Simulation summary

Compound & Theory & Remark & Mo–N distance in the transition state, breaking bond [Å] & Imaginary frequency of the transition state (magnitude, rigid slab) [cm-1] & net Bader charge of the adsorbate at the transition state [e] & ZPVE correction to the forward barrier height [eV] \\
\hline
reaction Mo((CH3)3CN)2(N(CH3)2)2* → Mo((CH3)3CN)2(N(CH3)2)* + N(CH3)2* on Mo(111) & rev-vdW-DF2 & - & 2.62 & 91 & -2.05 & 0.04 \\
formation of MoBr$_3$* and NH$_2$* from Mo(NH$_2$)Br$_3$* on the Mo/N-terminated (001) facet of β-phase Mo$_2$N & rev-vdW-DF2 & a reactant or product has no intact minimum; further bonds break past the saddle & 2.69 & 149 & -1.28 & -0.04 \\